Computed values

Crystal	Space group	Case	Functional	Remark	Result
tungsten molybdenum sulfide W₄MoS₁₀	R3m	point defect V_S⁰ (site 8 of 10), 45-atom cell, from the pure elements	optB88-vdW	doubtful: it includes the strain energy of another functional's geometry	formation energy 3.31 eV
Co₂Sn₁₃ intermetallic	P1̄	-	r2SCAN+SOC	-	density of states within about 0.4 eV of the Fermi level 0.395 states/eV per atom
F₆GeHg	R3̄	point defect Ag_Hg, 1 in 4	DFT (PBEsol)	-	net spin moment of the cell 1 μB; largest spin moment on one atom 0.590 μB
TiNi8	I4/mmm	(101) surface, 12.7 Å film	DFT (PBEsol)	-	surface energy 2.80 J/m²
C₃Hf₆N₅Zr₂	Cm	point defect V_C⁰ (site 3 of 3), 48-atom cell, from the pure elements	MACE-MPA-0 (machine-learned potential)	-	formation energy 1.78 eV
rubidium potassium zinc germanide Rb₃KZn₂Ge₂	Pm	point defect Hᵢ⁰, 32-atom cell	r2SCAN meta-GGA	-	largest shift of a host atom 0.164 Å
zinc chromium tin oxide ZnCr₂SnO₆	R3	-	DFT (PBEsol)	-	largest spin moment on one atom 2.528 μB
Hf₄SSe	P6̄m2	point defect Cl_S, 1 in 4	DFT-LDA	doubtful: it includes the strain energy of another functional's geometry	substitution energy 1.59 eV
niobium rhodium phosphide NbRhP	Pnma	-	PET-MAD-S 1.6 (machine-learned potential)	-	bulk modulus 205 GPa
Y6UO12	R-3	S substituting for O (4-fold site), 1 in 24	r2SCAN meta-GGA	-	theoretical widest gap near the Fermi level 1.342 eV; theoretical gap between filled and empty levels 1.342 eV
TiRu3Al2	P4/mmm	-	SCAN	-	density of states within about 0.4 eV of the Fermi level 0.598 states/eV per atom
magnesium zinc sulfide MgZn₃S₄	P4̄3m	point defect Cl_S, 1 in 16	DFT-LDA	doubtful: it includes the strain energy of another functional's geometry	substitution energy 1.74 eV